DFT results

| Formula | Space group | Functional | Result |
|---|---|---|---|
| Ga2CuPd2La | Cmmm, no. 65 | r2SCAN | EFG Vzz (Ga) -6.63 ×10²¹ V/m²; ηQ(Ga) 0.13; absolute value of eQV_zz/h at the gallium nucleus 27.4 MHz; highest nuclear quadrupole resonance frequency of gallium 13.8 MHz |
| C10H16N10OS2 | P-1, no. 2 | r²SCAN+rVV10 | EFG Vzz (O) -13.8 ×10²¹ V/m²; ηQ(O) 0.86; absolute value of eQV_zz/h at the oxygen nucleus 8.56 MHz; highest nuclear quadrupole resonance frequency of oxygen 2.32 MHz |
| CoCeGe2 | Cmcm, no. 63 | r2SCAN | EFG Vzz (Co) -2.19 ×10²¹ V/m²; ηQ(Co) 0.25; absolute value of eQV_zz/h at the cobalt nucleus 22.3 MHz; highest nuclear quadrupole resonance frequency of cobalt 4.74 MHz |
| Ca2Fe3SbP6O24 | R3, no. 146 | r²SCAN+U | EFG Vzz (Sb) -0.25 ×10²¹ V/m²; ηQ(Sb) 0.00; absolute value of eQV_zz/h at the antimony nucleus 3.33 MHz; highest nuclear quadrupole resonance frequency of antimony 0.999 MHz |
| Zn2LaCa2Si2 | R-3m, no. 166 | r²SCAN+rVV10 | EFG Vzz (Si) -0.22 ×10²¹ V/m²; ηQ(Si) 0.00 |
| C10H9ClO2 | P-1 | r²SCAN+rVV10 | EFG Vzz (Cl) 34.6 ×10²¹ V/m²; ηQ(Cl) 0.16; absolute value of eQV_zz/h at the chlorine nucleus 68.3 MHz; highest nuclear quadrupole resonance frequency of chlorine 34.3 MHz |
| GaRuMg | Pmmm, no. 47 | r2SCAN | EFG Vzz (Mg) 3.36 ×10²¹ V/m²; ηQ(Mg) 0.96; absolute value of eQV_zz/h at the magnesium nucleus 16.2 MHz; highest nuclear quadrupole resonance frequency of magnesium 4.31 MHz; EFG Vzz (Ru) 10.3 ×10²¹ V/m²; ηQ(Ru) 0.80 |
| VCeBa3S6 | R-3c, no. 167 | r²SCAN+rVV10 | EFG Vzz (Ba) 5.84 ×10²¹ V/m²; ηQ(Ba) 0.48; absolute value of eQV_zz/h at the barium nucleus 33.3 MHz; highest nuclear quadrupole resonance frequency of barium 17.3 MHz; EFG Vzz (V) 2.51 ×10²¹ V/m²; ηQ(V) 0.00 |
| InTiZr2C | P4/mmm, no. 123 | r2SCAN | EFG Vzz (C) -0.76 ×10²¹ V/m²; ηQ(C) 0.00 |
| GaHf6As2 | P-62m, no. 189 | r2SCAN | EFG Vzz (Ga) -7.38 ×10²¹ V/m²; ηQ(Ga) 0.00; absolute value of eQV_zz/h at the gallium nucleus 30.5 MHz; highest nuclear quadrupole resonance frequency of gallium 15.2 MHz; EFG Vzz (As) 1.56 ×10²¹ V/m²; ηQ(As) 0.00 |
| InCo2Br8 | C2/m, no. 12 | r²SCAN+U+rVV10 | EFG Vzz (Co) -3.59 ×10²¹ V/m²; ηQ(Co) 0.95; absolute value of eQV_zz/h at the cobalt nucleus 36.5 MHz; highest nuclear quadrupole resonance frequency of cobalt 7.06 MHz; EFG Vzz (In) 7.79 ×10²¹ V/m²; ηQ(In) 0.30 |
| BiCuOS | P4/nmm | r2SCAN | EFG Vzz (Bi) -12.1 ×10²¹ V/m²; ηQ(Bi) 0.00; absolute value of eQV_zz/h at the bismuth nucleus 124 MHz; highest nuclear quadrupole resonance frequency of bismuth 20.7 MHz; EFG Vzz (Cu) -0.40 ×10²¹ V/m²; ηQ(Cu) 0.00 |
| In4Mg2Ba3 | C2/m, no. 12 | r2SCAN | EFG Vzz (Mg) 0.86 ×10²¹ V/m²; ηQ(Mg) 0.53; absolute value of eQV_zz/h at the magnesium nucleus 4.15 MHz; highest nuclear quadrupole resonance frequency of magnesium 1.19 MHz |
| La3AsS5Br2 | Cc, no. 9 | r²SCAN+rVV10 | EFG Vzz (As) -16.9 ×10²¹ V/m²; ηQ(As) 0.11; absolute value of eQV_zz/h at the arsenic nucleus 127 MHz; highest nuclear quadrupole resonance frequency of arsenic 63.6 MHz |
| CoLaGe3 | I4mm, no. 107 | r2SCAN | EFG Vzz (La) 0.84 ×10²¹ V/m²; ηQ(La) 0.00; absolute value of eQV_zz/h at the lanthanum nucleus 4.19 MHz; highest nuclear quadrupole resonance frequency of lanthanum 0.898 MHz; EFG Vzz (Co) -2.98 ×10²¹ V/m²; ηQ(Co) 0.00 |
| MnSbO6P | Pbcn, no. 60 | r²SCAN+U | EFG Vzz (Mn) -5.12 ×10²¹ V/m²; ηQ(Mn) 0.28; absolute value of eQV_zz/h at the manganese nucleus 40.9 MHz; highest nuclear quadrupole resonance frequency of manganese 12.1 MHz; EFG Vzz (Sb) -10.6 ×10²¹ V/m²; ηQ(Sb) 0.86 |
| SrAuAl | P213 | r2SCAN | EFG Vzz (Sr) 0.41 ×10²¹ V/m²; ηQ(Sr) 0.00; absolute value of eQV_zz/h at the strontium nucleus 3.01 MHz; highest nuclear quadrupole resonance frequency of strontium 0.502 MHz; EFG Vzz (Al) 3.66 ×10²¹ V/m²; ηQ(Al) 0.00 |
| K3SeO4F | I4/mcm, no. 140 | r2SCAN | EFG Vzz (Se) -0.87 ×10²¹ V/m²; ηQ(Se) 0.00; EFG Vzz (O) 16.7 ×10²¹ V/m²; ηQ(O) 0.07; absolute value of eQV_zz/h at the oxygen nucleus 10.3 MHz; highest nuclear quadrupole resonance frequency of oxygen 3.09 MHz |
| MnFr2Cl6 | Fm-3m, no. 225 | r²SCAN+U+rVV10 | EFG Vzz (Fr) 0.015 ×10²¹ V/m²; ηQ(Fr) 0.00; EFG Vzz (Mn) 0.00 ×10²¹ V/m²; EFG Vzz (Cl) 20.0 ×10²¹ V/m²; ηQ(Cl) 0.00; absolute value of eQV_zz/h at the chlorine nucleus 39.5 MHz |
| C15H26O3S | P1, no. 1 | r²SCAN+rVV10 | EFG Vzz (S) -18.3 ×10²¹ V/m²; ηQ(S) 0.55; absolute value of eQV_zz/h at the sulfur nucleus 30.7 MHz; highest nuclear quadrupole resonance frequency of sulfur 16.1 MHz |
| Pd7SnP2Te2 | I4/mmm | r2SCAN | EFG Vzz (Sn) 5.19 ×10²¹ V/m²; ηQ(Sn) 0.00; EFG Vzz (P) -3.62 ×10²¹ V/m²; ηQ(P) 0.00; EFG Vzz (Te) -16.9 ×10²¹ V/m²; ηQ(Te) 0.00 |
| SrAgIn2 | Cmcm | r2SCAN | EFG Vzz (Sr) 2.98 ×10²¹ V/m²; ηQ(Sr) 0.22; absolute value of eQV_zz/h at the strontium nucleus 21.9 MHz; highest nuclear quadrupole resonance frequency of strontium 3.64 MHz; EFG Vzz (Ag) -3.19 ×10²¹ V/m²; ηQ(Ag) 0.99 |
| PbCsPS4 | Pnma, no. 62 | r²SCAN+rVV10 | EFG Vzz (Cs) 7.36 ×10²¹ V/m²; ηQ(Cs) 0.55; absolute value of eQV_zz/h at the cesium nucleus 0.611 MHz; highest nuclear quadrupole resonance frequency of cesium 0.127 MHz; EFG Vzz (Pb) 15.8 ×10²¹ V/m²; ηQ(Pb) 0.39 |
| Al2LiKI8 | P-3, no. 147 | r²SCAN+rVV10 | EFG Vzz (K) -0.018 ×10²¹ V/m²; ηQ(K) 0.00; absolute value of eQV_zz/h at the potassium nucleus 0.026 MHz; highest nuclear quadrupole resonance frequency of potassium 0.013 MHz; EFG Vzz (Li) 0.00 ×10²¹ V/m²; EFG Vzz (Al) -0.184 ×10²¹ V/m² |
| Ni5GeSe2 | I4/mmm | r²SCAN+rVV10 | EFG Vzz (Ge) -1.59 ×10²¹ V/m²; ηQ(Ge) 0.00; absolute value of eQV_zz/h at the germanium nucleus 7.51 MHz; highest nuclear quadrupole resonance frequency of germanium 1.25 MHz; EFG Vzz (Se) -2.87 ×10²¹ V/m²; ηQ(Se) 0.00 |
| calcium sulfate (CaSO4) | I41/a, no. 88 | r2SCAN | EFG Vzz (Ca) -0.028 ×10²¹ V/m²; ηQ(Ca) 0.00; absolute value of eQV_zz/h at the calcium nucleus 0.027 MHz; highest nuclear quadrupole resonance frequency of calcium 0.006 MHz; EFG Vzz (S) 0.41 ×10²¹ V/m²; ηQ(S) 0.00 |
| Mg2IBr3 | P-3m1 | r²SCAN+rVV10 | EFG Vzz (I) 1.88 ×10²¹ V/m²; ηQ(I) 0.00; absolute value of eQV_zz/h at the iodine nucleus 31.2 MHz; highest nuclear quadrupole resonance frequency of iodine 9.36 MHz; EFG Vzz (Br) -4.65 ×10²¹ V/m²; ηQ(Br) 0.59 |
| Au2Cu3Ni2 | C2/m, no. 12 | r2SCAN | EFG Vzz (Ni) -3.37 ×10²¹ V/m²; ηQ(Ni) 0.02; absolute value of eQV_zz/h at the nickel nucleus 13.2 MHz; highest nuclear quadrupole resonance frequency of nickel 6.59 MHz |
| HfPb3Na2S6 | C2/m, no. 12 | r2SCAN | EFG Vzz (Na) 0.36 ×10²¹ V/m²; ηQ(Na) 0.92; absolute value of eQV_zz/h at the sodium nucleus 0.897 MHz; highest nuclear quadrupole resonance frequency of sodium 0.508 MHz; EFG Vzz (Hf) 12.5 ×10²¹ V/m²; ηQ(Hf) 0.08 |
| Pt3Pr3Sb4 | I-43d, no. 220 | r2SCAN | EFG Vzz (Sb) -13.7 ×10²¹ V/m²; ηQ(Sb) 0.00; absolute value of eQV_zz/h at the antimony nucleus 180 MHz; highest nuclear quadrupole resonance frequency of antimony 54.1 MHz |
| Mn2TaSe6 | C2/m | r²SCAN+rVV10 | EFG Vzz (Mn) 1.52 ×10²¹ V/m²; ηQ(Mn) 0.02; absolute value of eQV_zz/h at the manganese nucleus 12.1 MHz; highest nuclear quadrupole resonance frequency of manganese 3.64 MHz; EFG Vzz (Ta) 14.1 ×10²¹ V/m²; ηQ(Ta) 0.47 |
| Mg5Pd2Ag | Pbam | r2SCAN | EFG Vzz (Pd) 0.75 ×10²¹ V/m²; ηQ(Pd) 0.60; absolute value of eQV_zz/h at the palladium nucleus 12.0 MHz; highest nuclear quadrupole resonance frequency of palladium 3.39 MHz; EFG Vzz (Ag) -0.57 ×10²¹ V/m²; ηQ(Ag) 0.11 |